Computed values

Formula & System & Functional & Remark & ²⁷Al Fermi contact coupling A_iso [MHz] & Axial part b of the aluminum-27 hyperfine interaction (A∥ = A_iso + 2b) [MHz] \\
\hline
w-aluminium nitride & (B_{Al} + Mg_{Al}) complex, charge 0, spin 1/2, about Cs symmetry, nucleus: Al with 4 N at 1.87 to 1.90 Å, 1.9 Å from the atom with the most spin & HSE & the isotropic part lacks core polarization & -25.2 & 1.41 \\